| Compound | Space group | Theory | Result |
|---|---|---|---|
| Rb6AlSb3 | P2_1/m | r2SCAN+rVV10 | density 3.79 g/cm³; energy above competing phases -37 meV/atom; cohesive energy 2.28 eV/atom |
| Ba3InN | Pm-3m | DFT-r2SCAN | volume 35.1 Å³ per atom |